DFT results

CuCdF₄ in #140 was studied in r2SCAN and HSE06, where its highest polar longitudinal frequency equals 557 cm-1. Ag₂CuTaTe₄ in #111 (temperature: 300 K) was studied in r2SCAN+rVV10, where its cubic forces at classical thermal displacements percent of harmonic equals 20, its four phonon percent of heat carrying phonons scattering equals 17 and its tunnelling percent of conductivity equals 1. Within r²SCAN, rock salt scandium monosulfide is found to have a vibrational free energy (50 K) of 41 meV/atom, a vibrational free energy (100 K) of 39 meV/atom, a vibrational free energy (200 K) of 26 meV/atom, a vibrational free energy (298 K) of 3 meV/atom, a vibrational free energy (600 K) of -109 meV/atom and a vibrational free energy (1000 K) of -316 meV/atom. SrMnF₅ in #15 was studied in r2SCAN+U (remark: without LO-TO splitting), where its highest zone-center phonon frequency equals 630 cm⁻¹. BaAu2O4 in I41/a (at 600 K) was studied in r²SCAN, where its frequency below which heat is carried in 100 nm grains (50%) equals 56 cm-1 and its frequency below which heat is carried in 100 nm grains (90%) equals 139 cm-1. SrLa₂O₄ in #227 was studied in r²SCAN, where its isochoric specific heat at 298 K equals 0.357 J/(g K). NiCoFeF6 in P42nm (at 300 K) was studied in r2SCAN+U, where its median free path (heat carriers) equals 20 nm, its median speed (heat carriers) equals 2.9 km/s and its median lifetime (heat carriers) equals 6.0 ps. Within r²SCAN, V6C5 in P3112 (at 300 K) is found to have a frequency below which heat is carried in 100 nm grains (50%) of 163 cm-1 and a frequency below which heat is carried in 100 nm grains (90%) of 224 cm-1.